Computed values

formula; space group; case; functional; Einstein frequency along the stiffest axis (all other atoms fixed) [cm-1]; Einstein-oscillator wavenumber ν̃_E for one atom vibrating along its second-stiffest axis in an otherwise rigid lattice [cm-1]; Einstein wavenumber along the softest principal axis (all other atoms fixed) [cm-1]
4H-SiC; P6_3mc; B incorporated on the C sublattice, 4H polytype, charge -1, C3v symmetry, atom: the defect's B, with 4 Si as neighbours; r²SCAN; 819; 815; 812
α-quartz SiO2; -; Mg incorporated on the Si sublattice next to B incorporated on the Si sublattice, charge 0, C1 symmetry, atom: the defect's O, with 1 O and 1 Si as neighbours; r²SCAN; 829; 601; 225